Computed values

Compound & Symmetry & Case & Theory & Remark & Result \\
\hline
IrSbAs & P2$_{1}$/c & C$_{As}$ & r2SCAN with HSE06 band edges & further charges may be stable & transition level ε(1+/1-) measured from the VBM 0.44 eV; transition level ε(1+/1-) measured down from the CBM 0.83 eV \\
ZrAc$_{2}$Cs$_{2}$Se$_{6}$ & C2/m & H$_{i}$ & HSE06 & - & transition level ε(1+/1-) measured from the VBM 1.76 eV; transition level ε(1+/1-) measured down from the CBM 0.92 eV \\
AgIn5Se8 & P-42m & interstitial Ag & HSE06 & - & transition level ε(1+/0) measured from the VBM 1.17 eV; transition level ε(1+/0) measured down from the CBM 0.02 eV \\
zinc-blende GaAs & F-43m & interstitial F & r2SCAN with HSE06 band edges & further charges may be stable & transition level ε(1+/1-) measured from the VBM 0.06 eV; transition level ε(1+/1-) measured down from the CBM 1.29 eV \\